Compound, Space group, System, Method, Remark, Result
"amorphous Si28B6P4O75 (BPSG, 3 B : 2 P : 14 Si)", -, "reaction P-O + NH3 → P-NH2 + H-O of one molecule with one P-O bond, lowest found in a search over such bonds", r2SCAN on r2SCAN+rVV10 geometries, "barely checked against measurements; the glass is a bond-switching model; probably about 0.2 eV too low, to judge by coupled cluster on molecules", transition-state energy (relative to the free gas and the empty glass) 1.21 eV
the gas-phase reaction Ir(EtCp)(cod) → Ir(cod) + EtCp, -, "cod: 1,5-cyclooctadiene", ωB97M(2)//PBE0-D3(BJ), not checked against measurements; far from the other functionals, bond dissociation enthalpy at 298 K 516.9 kJ/mol
In on Si's site near the interface of HfO2/SiO2 on Si0.75Ge0.25(001) strained to Si, -, "3.0 Å into the Si0.75Ge0.25 from interface 1, the upper (001) face of Si0.75Ge0.25 against SiO2", HISS, one site in one model; the same calculation in HSE06 missed its lab check, transition level above valence band of Si0.75Ge0.25 (0/-1) 0.17 eV
Si2N2O, Cmc21, "Fe on Si's site, charge -2, spin 2, about C1 symmetry, nucleus: Si with 1 O at 1.65 Å and 3 N at 1.65 to 1.75 Å, 3.06 Å from the atom with the most spin", HSE06, the isotropic part lacks core polarization, principal ²⁹Si hyperfine value (smallest in size) -1.47 MHz; principal ²⁹Si hyperfine value (middle in size) -1.90 MHz; principal ²⁹Si hyperfine value (largest in size) -3.29 MHz
the gas-phase dissociation ZrCl3(dmp) → ZrCl3 + dmp, -, dmp: 3-dimethylaminopropyl, B2GP-PLYP-D3(BJ)//ωB97X-D3(BJ), not checked against measurements, bond dissociation energy at 0 K 3.90 eV
"aqueous conversion of [Si(C3H2O4)(C3H3O4)(OH)(H2O)2] (octahedral, singlet, ligand bound by 3 carboxyl O, protonated at carboxyl O) to [Si(C3H3O4)2(OH)2] (tetrahedral, singlet, ligand bound by 2 carboxyl O, protonated at carboxyl O ×2)", -, "balanced by liquid water; ligand, in any protonation state: malonate", LC-ωPBE-D3(BJ)/SMD//B3LYP-D4 with no outer waters, not checked against measurements, standard Gibbs energy change at 25 °C -14.8 kJ/mol
SiC* → C* + Si* on Rh(111), -, -, RPBE//rev-vdW-DF2, -, activation barrier from the adsorbed reactant 0.22 eV
step in which adsorbed C2H5 and adsorbed O react to give adsorbed C2H4 and adsorbed OH on Pt(111), -, -, optB88-vdW//rev-vdW-DF2, not checked against measurements, reaction energy (each species adsorbed separately) -0.21 eV
gallium(III) arsenide, -, "V_{As} defect, charge +1, atom: Ga with 3 As at 2.50 to 2.60 Å and 1 Ga at 3.01 Å, 2.0 Å from the defect", r2SCAN ΔSCF, "such values missed their lab check, which had only other elements; one k-point can split like atoms by about 0.3 eV", core-level Ga 2p binding-energy shift (relative to the perfect crystal) 0.01 eV; initial-state part of the Ga 2p shift (relative to the perfect crystal) 0.16 eV; final-state (screening) part of the Ga 2p shift (relative to the perfect crystal) -0.15 eV
an extra F atom in amorphous WN, -, "in one cell, at the most stable site, with nearby atoms W 2.15, W 2.15, W 2.26, N 2.39, N 2.41, N 2.41 Å away", r²SCAN, a learned potential made the glass, vibrational frequency of F in the fixed host (lowest of three modes) 310 cm⁻¹; vibrational frequency of F in the fixed host (middle of three modes) 343 cm⁻¹; vibrational frequency of F in the fixed host (highest of three modes) 450 cm⁻¹
amorphous InGaZnO4 (cooled at 270 K/ps), -, "O atom (bonded to 3 In and 1 Zn; 2.86 Å from the defect) at an O vacancy holding one H (charge -1; as H on metal; the missing O was bonded to 2 In and 2 Zn; nearest metals Zn at 1.8 Å, In at 2.1 Å, Zn at 2.1 Å, In at 2.4 Å and Ga at 3.3 Å)", r²SCAN, "not checked against measurements; a learned potential made the glass; it may ionize in a larger cell; metals trap two of the electrons, and in HSE06 such forms are almost never as stable as charge +1; without the cell's charged background, about 0.2 eV higher per unit of positive charge; with the core hole its sign may differ", initial-state O 1s binding-energy shift (relative to its element's mean in the defect-free film) -0.13 eV; initial-state O 1s binding-energy shift (relative to the same atom without the defect) -0.30 eV
low-cristobalite SiO2 (101) facet terminated by single silanols at 4.9/nm², -, "Cl atom (in AlCl2; bonded to Al; accepting an H bond from O; one of 2 alike) of the adsorbed product of the step O-H* + AlCl3 → O-AlCl2* + HCl, coverage 0.61 per nm²", r2SCAN ΔSCF on r2SCAN+rVV10 geometries, not checked against measurements; the product may have lower forms, core-level Cl 2p3/2 binding-energy shift (relative to Cl bonded to Al in gaseous AlCl3) -1.31 eV; initial-state part of the Cl 2p3/2 shift (relative to Cl bonded to Al in gaseous AlCl3) -0.66 eV; final-state (screening) part of the Cl 2p3/2 shift (relative to Cl bonded to Al in gaseous AlCl3) -0.65 eV